Hf5Zr2C7 in C2/m, -1% biaxial strain in the (100) plane by PET-OMAD-S (machine-learned potential) -> average volume per atom 12 Å^3/atom
Pb4SnS4Te in R3m, +1.5% uniaxial strain along [010] by DFT (LDA) -> average volume per atom 26 Å^3/atom